compound, space group, theory, result
SnS doped to 10^19.2 cm⁻³ with sodium and grown at 670 °C with the anion chemical potential a fraction 1 of the way from the anion-poor to the anion-rich limit, -, VASP (PBEsol with hybrid band edges), log₁₀(p/cm⁻³) 19.83; decimal logarithm of the compensation charge density in cm⁻³ 14.5; log10 of the solubility limit in cm⁻³ 20.51; dopant supersaturation -0.440 eV
Al2H3F3, "R32, #155", r²SCAN, calculated density 2.43 g cm⁻³; decomposition energy (negative if stable) 36 meV per atom; cohesive energy 4.04 eV/atom
CaPr2Ni2, P4/mbm, r²SCAN, calculated density 5.98 g cm⁻³; decomposition energy (negative if stable) 72 meV per atom; electronic density of states at the Fermi level N(E_F) 0.85 per eV per atom
VTi2GaO8, "Cmcm, #63", r²SCAN+rVV10, formation energy from the elements -2.85 eV/atom